Computed values

polycrystalline C11b WSi2 interconnect line with no liner, 2:1 depth:width trench, 295 K, diffuse surface scattering, grain length = wire width | r²SCAN + a Boltzmann-Landauer line model (remark: not checked against measurements; some of the line model's inputs missed their lab checks) | resistivity from phonon scattering: 11.1 μΩ cm | resistivity added by wall scattering (10 nm wide trench): 39.1 μΩ cm | resistivity added by wall scattering (20 nm wide trench): 19.5 μΩ cm